Al2O3/In2AsP stack by DFT-r2SCAN (remark: a learned potential made the glass; this method failed its lab check) → mass density of the insulator 3.015 g cm⁻³, electronic contribution to the insulator's dielectric constant 2.713
Sc0.8Hf0.2O1.6/GaN stack by DFT-r2SCAN (remark: a learned potential made the glass) → mass density of the insulator 5.006 g cm⁻³, electronic contribution to the insulator's dielectric constant 4.241
Ti0.8Zr0.2O2/GaN stack by DFT-r2SCAN (remark: a learned potential made the glass) → mass density of the insulator 3.674 g cm⁻³, electronic contribution to the insulator's dielectric constant 4.590
Sc0.9Sr0.1O1.45/Si stack by DFT-r2SCAN (remark: a learned potential made the glass; this method failed its lab check) → mass density of the insulator 3.745 g cm⁻³, electronic contribution to the insulator's dielectric constant 4.057
Sc0.7Al0.3O1.5/InSb stack by DFT-r2SCAN (remark: a learned potential made the glass; this method failed its lab check) → mass density of the insulator 3.483 g cm⁻³, electronic contribution to the insulator's dielectric constant 3.746
amorphous Ca0.7Si0.3O1.3 on InP by DFT-r2SCAN (remark: a learned potential made the glass; this method failed its lab check) → mass density of the insulator 2.873 g cm⁻³, electronic contribution to the insulator's dielectric constant 2.850
Sr0.9Al0.1O1.05/InP stack by DFT-r2SCAN (remark: a learned potential made the glass; this method failed its lab check) → mass density of the insulator 4.289 g cm⁻³, electronic contribution to the insulator's dielectric constant 3.281
AlO0.33N0.78/Si stack by DFT-r2SCAN (remark: a learned potential made the glass; this method failed its lab check) → mass density of the insulator 3.034 g cm⁻³, electronic contribution to the insulator's dielectric constant 3.930
amorphous Al0.8Sc0.2O1.5 on monolayer WSe2 by DFT-r2SCAN (remark: a learned potential made the glass; this method failed its lab check) → mass density of the insulator 3.161 g cm⁻³, electronic contribution to the insulator's dielectric constant 3.013
Ti0.7Ba0.3O1.7/4H-SiC stack by DFT-r2SCAN (remark: a learned potential made the glass) → mass density of the insulator 3.850 g cm⁻³, electronic contribution to the insulator's dielectric constant 3.758
Al0.7La0.3O1.5/InGaAs2 stack by DFT-r2SCAN (remark: a learned potential made the glass; this method failed its lab check) → mass density of the insulator 4.082 g cm⁻³, electronic contribution to the insulator's dielectric constant 3.084
Al0.9Nb0.1O1.6/GaN stack by DFT-r2SCAN (remark: a learned potential made the glass) → mass density of the insulator 3.175 g cm⁻³, electronic contribution to the insulator's dielectric constant 2.882
amorphous Al1O1.29N0.14 on Si3Ge by DFT-r2SCAN (remark: a learned potential made the glass; this method failed its lab check) → mass density of the insulator 3.122 g cm⁻³, electronic contribution to the insulator's dielectric constant 2.936
Ti0.9Sc0.1O1.95/MoTe2 monolayer stack by DFT-r2SCAN (remark: a learned potential made the glass; this method failed its lab check) → mass density of the insulator 3.324 g cm⁻³, electronic contribution to the insulator's dielectric constant 4.482
Ca0.9Hf0.1O1.1/GaN stack by DFT-r2SCAN (remark: a learned potential made the glass) → mass density of the insulator 3.602 g cm⁻³, electronic contribution to the insulator's dielectric constant 3.366
Al0.7Ba0.3O1.35/4H-SiC stack by DFT-r2SCAN (remark: a learned potential made the glass) → mass density of the insulator 3.769 g cm⁻³, electronic contribution to the insulator's dielectric constant 2.792